Computed values

EV93 gives a sheet of SnSe in P21/m (1 layer) (remark: doubtful: the cells may differ in a second way, such as a distortion that only some of them made, so their differences needn't come from the stated change) a hole mass (harmonic mean over directions) of 0.118 m_e.
r2SCAN gives orthorhombic Ga₅P₂Sb₃ in Imm2 a hole mass (harmonic mean over directions) of 0.113 m_e.
PBEsol predicts that orthorhombic AuMgRbTe₂ in Cmme (remark: doubtful) has a hole mass (harmonic mean over directions) of 0.567 m_e.
LDA gives HfZr2S6 in P-31m a hole mass (harmonic mean over directions) of 0.741 m_e.
LDA predicts that MgCd4S3Te2 in I-4m2 (remark: doubtful) has a hole mass (harmonic mean over directions) of 0.254 m_e.
PBEsol predicts that triclinic VNb₃O₁₀ in P1 has a hole mass (harmonic mean over directions) of 3.163 m_e and an energy of mixing from Nb2O5 and V2O5 in the C2/c structure of 10.71 meV/atom.
rVV10 gives a freestanding sheet of rhombohedral Zr₃HfSe₈ in R3̄m (number of layers: 1) a hole mass (harmonic mean over directions) of 0.181 m_e.
MS1 predicts that orthorhombic SrO₃ in Aea2 has a hole mass (harmonic mean over directions) of 2.337 m_e.
r2SCAN+rVV10 gives rhombohedral VLiSe₂ in R3m a hole mass (harmonic mean over directions) of 1.256 m_e.
AM05 gives trigonal Mg₂CaP₂O₈ in P3̄ (remark: doubtful) a hole mass (harmonic mean over directions) of 4.066 m_e.
LDA+U predicts that tetragonal ZnCdSi₂As₄ in I4̄ has a hole mass (harmonic mean over directions) of 0.205 m_e.
PBEsol gives TiMnO4 in P2/c (remark: not the ground state) a hole mass (harmonic mean over directions) of 1.784 m_e, a shear modulus (Hill average) of 111.4 GPa, a Young's modulus (Hill average) of 287.9 GPa, a largest spin moment on one atom of 2.456 μB, a Poisson's ratio (Hill average) of 0.292 and a longitudinal speed of sound in a polycrystal of 8.863 km/s.
r2SCAN+D3(BJ) predicts that monoclinic Ga₂In₂Se₃Te in Pm has a hole mass (harmonic mean over directions) of 0.228 m_e.
r2SCAN+SOC predicts that LiYPo2 in R-3m has a hole mass (harmonic mean over directions) of 0.191 m_e.
HSE06+D3(BJ) gives triclinic Bi₂I₅Br in P1 a hole mass (harmonic mean over directions) of 0.799 m_e, a shear modulus (Hill average) of 8.06 GPa, a Young's modulus (Hill average) of 20.42 GPa, a highest zone-centre vibration of the computed cell of 150.0 cm⁻¹, an energy of mixing from BiBr3 and BiI3 in the R-3 structure of 3.855 meV/atom and a Poisson's ratio (Hill average) of 0.267.
r2SCAN predicts that monoclinic BiBa₅SbO₂ in Cm (remark: doubtful) has a hole mass (harmonic mean over directions) of 1.400 m_e.
r2SCAN gives triclinic SnGe₃RuP₄ in P1 a hole mass (harmonic mean over directions) of 1.120 m_e and an energy of mixing from Ge4RuP4 and Sn4RuP4 in the P1 structure of 34.97 meV/atom.
HLE17 gives a sheet of SiAsS in P-1 (2 layers) a hole mass (harmonic mean over directions) of 2.129 m_e.
r2SCAN gives RbNa2Bi in Pmmn (remark: doubtful: the gap is so narrow that the bands may be inverted) a hole mass (harmonic mean over directions) of 0.157 m_e.
r2SCAN gives monoclinic BiAlCa₂O₆ in P2₁/c a hole mass (harmonic mean over directions) of 2.933 m_e.
AM05 gives Ba3CaMg4P4H4 in I4mm a hole mass (harmonic mean over directions) of 1.419 m_e.
N12 gives Rb2KTaNb2O9 in P3m1 a hole mass (harmonic mean over directions) of 1.786 m_e, a shear modulus (Hill average) of 30.29 GPa, a Young's modulus (Hill average) of 83.14 GPa, an elastic constant C11 of 217.9 GPa, an elastic constant C12 of 75.26 GPa and an elastic constant C13 of 43.62 GPa.
r2SCAN gives monoclinic BaSbAsP in Cm a hole mass (harmonic mean over directions) of 0.374 m_e and an energy of mixing from BaAs2P and BaSb2P in the C2/m structure of 14.30 meV/atom.
r2SCAN predicts that monoclinic K₄Tl₃CsS₄ in Pm has a hole mass (harmonic mean over directions) of 1.899 m_e and a median energy of the optical transitions of 4.633 eV.